Simulation summary

Calculations on Rb4PtPdF12 (R-3m) (at 3 GPa) with HSE06@PBE yield a theoretical smallest direct gap of 3.752 eV.
Calculations on ZrTi₃Si₂Ge₂ (Pm) (+1.6% biaxial strain in the (010) plane) with r²SCAN yield a longest distance from Zr to its first shell of neighbours of 3.038 Å and a strain normal to the (010) plane of -1.079 %.
With PET-OMat-S (machine-learned potential), we obtain for Au₂NiAg (F4̄3m) a volume of 16 Å³ per atom.
With r2SCAN+D3(BJ), we obtain for Mg₃P₂ (P3̄m1) an elastic constant C13 of 32.94 GPa, an elastic constant C33 of 116.4 GPa, an elastic constant C44 of 36.35 GPa, a Poisson's ratio (Hill average) of 0.290, a longitudinal speed of sound in a polycrystal of 6.974 km/s and a transverse speed of sound in a polycrystal of 3.792 km/s.
With PET-OMAD-S (machine-learned potential), we obtain for PbSnSTe (R3m) a bulk modulus of 46 GPa.
With GGA-PBEsol, we obtain for PtNiGeSi (Pmn21) (+1.2% biaxial strain in the (001) plane) a volume of 14 Å³ per atom.
With RPBE, we obtain for a sheet of ScAsSe2Te (remark: doubtful) an ionization potential of 5.1 eV.
Calculations on hexagonal La₂O₃ (+2% uniaxial strain along [0001]) with GGA-PBE yield a lowest optical phonon at the zone centre (negative if imaginary) of 94.73 cm⁻¹, a mean electronic relative permittivity of 4.721, a long-wavelength refractive index (mean over directions) of 2.173 and a birefringence (extraordinary less ordinary index) of -0.042. Experiment gives unstrained La2O3 (P-3m1) an electronic permittivity of 4 (refractive index squared) and a refractive index of 2.03 (at 589 nm, only one index listed).